H/Si(110), band of the Si-H stretch of SiH bonded to Ge and two Si (one mode per cell) at the reacting site after the step H* + H* → H2(g) (at two bonded surface atoms (Ge-H and Ge-H)), 1.3 nm² surface cell
functional: PBEsol
remark: the product may have lower forms
average interatomic distance in the bonds that stretch: 1.513 Å

amorphous SiO2 with 4.1 OH per nm², band of the antisymmetric C-H stretch of CH3 bonded to N (the 3rd highest in wavenumber of 3 such; 2 modes per cell) at the reacting site after the step O-H* + O-Hf(C5H5)(NMe2)2* → (O)2Hf(C5H5)(NMe2)* + HNMe2 (earlier: HfCp(NMe2)3 binds at O-H and loses NMe2 as HNMe2), 1.5 nm² cell
functional: r2SCAN+rVV10
remark: one small patch, and a learned potential made the glass; the product may have lower forms
average interatomic distance in the bonds that stretch: 1.098 Å
k_∥ (Cartesian, interatomic, along the bond): 28.3 eV/Å²